| Compound | System | Theory | Remark | Stable charge with the Fermi level at the VBM of Al0.25Ga0.75N [e] | Stable charge with the Fermi level at the CBM of Al0.25Ga0.75N [e] |
|---|---|---|---|---|---|
| Se substituted for the threefold-coordinated N of a dangling bond backed by three Ga, near the interface of Si₃N₄ with the polar faces of Al₀.₂₅Ga₀.₇₅N | 1.0 Å into the Al0.25Ga0.75N from interface 2, the N face, (000-1), of Al0.25Ga0.75N against Si3N4 | TASK | one site in one model; shallow levels aren't counted | 2 | 0.00 |